crystal  case  theory  remark  harmonic frequency ω [cm^-1]
(101) surface of α-cristobalite SiO₂ with 4.9 Q³ silanols/nm²  band of the rock of CH3 bonded to C (the lower in wavenumber of 2 such; one mode per cell) at the reacting site after the step O-H* + Hf(MeCp)2Me(OMe) → O-Hf(MeCp)Me(OMe)* + MeCpH, 1.6 nm² cell  rev-vdW-DF2  such values missed their lab check in r2SCAN+rVV10; the product may have lower forms  964